First-principles data

Within LC-ωPBE-D3(BJ)/SMD//B3LYP-D4, the aqueous cleavage of the Si-N bond of SiF3-NHSi(CH3)3 (a cluster model of SiCN) by H3PO4 (3 further explicit waters, etchant at 1 mol/L, associative path) (remark: this method missed its lab check; no saddle was found, so a constrained structure stands in for it) is found to have a free-energy difference at 25 °C (fifth transition state, with Si–N cleavage, minus separated reactants) of 27.8 kJ mol⁻¹.